formula  space group  case  method  remark  workfunction [eV]  experimental value
Ni2SiGe  Pmc21  (110) surface, 8.7 Å film  r²SCAN+rVV10  -  4.80  -
VTaTe4  P2/m  sheet, 2 layers  PBE+D3(BJ)  -  4.50  -
(010) TaW surface  Cmmm  11.5 Å thick  r2SCAN  -  4.87  -
MnNi2Al  Fm-3m  (110) surface, 6.1 Å film  LDA  -  4.78  -
(001) rock-salt hafnium nitride surface  Fm-3m  15.9 Å thick  PBE  -  2.25  HfN (Fm-3m): work function = 3.7 eV
NbWTeS<sub>3</sub>  -  isolated sheet  PBEsol  doubtful  5.67  -
SrAg2As2  P4/nmm  (100) surface, 8.8 Å film  PBEsol  -  4.13  -
TaSiAs  P4/nmm  (100) surface, 8.7 Å film  r2SCAN  -  4.62  -
(010) Hf<sub>4</sub>CN surface  Cmmm  15.2 Å thick  LDA  -  3.00  -
(100) ZrGa2-type TiAl<sub>2</sub> surface  -  5.9 Å thick  LDA  -  4.29  -
(11-20) Hf<sub>3</sub>NbC<sub>4</sub> surface  R-3m  6.5 Å thick  PBE  -  3.42  -
HfTaSe<sub>4</sub>  P2/m  isolated sheet, number of layers: 1  LDA  -  5.06  -